According to r2SCAN+rVV10//rev-vdW-DF2, Ru(CO)/Ru(10-15) (remark: the same calculation in rev-vdW-DF2 missed its lab check) has a formation energy (against Ru(s), CH4(g), H2O(g) and H2(g)) of 1.19 eV. According to r2SCAN+rVV10//rev-vdW-DF2, adsorbed C atom on CH3C-precovered Rh(111), CH3C precoverage 5.0 × 10¹⁴ cm⁻² (1.01 nm² of surface per periodic cell) (remark: the same calculation in rev-vdW-DF2 missed its lab check on clean surfaces; the slab's lower magnetic state isn't used) has a formation energy (against CH4(g) and H2(g)) of 1.55 eV and a change in adsorption energy from the clean surface (positive if weaker) of 0.15 eV. According to optB88-vdW//rev-vdW-DF2, Ta(HBr)NBr4 adsorbed on the N-terminated (10-11) surface of ε-TaN (remark: the same calculation in rev-vdW-DF2 missed its lab check) has a formation energy (against Ta(s), HBr(g), NH3(g) and H2(g)) of -8.11 eV. According to RPBE//rev-vdW-DF2, CH3CHCH on Hf/N-terminated HfN(100) (remark: the same calculation in rev-vdW-DF2 missed its lab check; the program warned about an electronic state) has a formation energy (against CH4(g) and H2(g)) of 3.22 eV. According to r2SCAN+rVV10//rev-vdW-DF2, AlCl2 on Al/Sc-terminated Al3Sc(111) (remark: the same calculation in rev-vdW-DF2 missed its lab check) has a formation energy (against Al(s), HCl(g) and H2(g)) of -3.43 eV. According to optB88-vdW//rev-vdW-DF2, CH3C(CH)NCHC on Si-terminated CoSi2(111) (remark: the same calculation in rev-vdW-DF2 missed its lab check) has a formation energy (against CH4(g), NH3(g) and H2(g)) of 5.74 eV. At the HISS level, interstitial H near the monoclinic HfO2(001)/amorphous SiO2 interface (3.4 Å into the amorphous SiO2 from interface 2, bonded to 1 O at charge +1, bonded to 1 Si at charge -1, Fermi level at the VBM of monoclinic HfO2, against H2 molecules) (remark: one site in one model; not checked against measurements) shows a formation energy (charge 0) of 2.44 eV and a formation energy (charge -1) of 5.74 eV. According to DD-PBE0, interstitial O2 in a-InGaZnO with In:Ga:Zn = 1:1:2 (adjacent to a void, where the charge 0 state is a triplet O2 molecule with no metal bound to either O, Fermi energy at the conduction band edge, relative to gaseous O2) (remark: a learned potential made the glass; not checked against measurements, and a related check on crystals missed; without dispersion; one site in one model; includes a lasting rearrangement of the glass) has a formation energy (charge -2) of -1.63 eV.